Simulation summary

According to r2SCAN+rVV10, Fe$_4$VSe$_5$ (P2$_1$/m) has a max. atomic moment of 3.08 μB and a volume magnetization μ$_{0M}$ of 0.00 T.